Simulation summary

Tm5Re2O12 (space group C2/m, no. 12) | r2SCAN meta-GGA | electron effective mass 0.90 m_e